Computed values

Formula  System  Functional  Remark  Thermochemical threshold at 0 K [eV]
the gas-phase dissociative ionization e⁻ + La(NHMe)3 → La(NHMe)2 + NHMe⁺ (rearranged) + 2 e⁻  -  PBE0-D3(BJ)//ωB97X-D3(BJ)  not checked against measurements  9.60
the gas-phase dissociative ionization e⁻ + Co(CO)2(NO)(NCMe) → Co(CO)2(NCMe)⁺ (rearranged) + NO + 2 e⁻  NCMe: acetonitrile  ωB97M-V//ωB97X-D3(BJ)  not checked against measurements; spin-contaminated  7.13
gas-phase dissociative electron attachment e⁻ + AlCl2(hmds) → AlCl(hmds)⁻ + Cl  hmds: bis(trimethylsilyl)amido  B2GP-PLYP-D3(BJ)//ωB97X-D3(BJ)  not checked against measurements  3.29
gas-phase dissociative ionization e⁻ + SiF3(OtBu) → SiF3⁺ + OtBu + 2 e⁻  -  CCSD(T)//ωB97X-D3(BJ)  not checked against measurements  14.69
gas-phase dissociative ionization e⁻ + NbF4(NHMe) → NbF3(NHMe)⁺ + F + 2 e⁻  -  CCSD(T)//ωB97X-D3(BJ)  not checked against measurements  12.55
gas-phase dissociative electron attachment e⁻ + BMe2(CH2SiMe3) → BMe2⁻ + CH2SiMe3  -  PBE0-D3(BJ)//ωB97X-D3(BJ)  not checked against measurements  4.49
gas-phase dissociative electron attachment e⁻ + NbCl4(OtBu) → NbCl3(OtBu)⁻ + Cl  -  ωB97M-V//ωB97X-D3(BJ)  not checked against measurements  1.17
gas-phase dissociative electron attachment e⁻ + SbCl3(py) → SbCl2(py)⁻ (as loosely held pieces) + Cl  py: pyridine  PBE0-D3(BJ)//ωB97X-D3(BJ)  not checked against measurements  1.67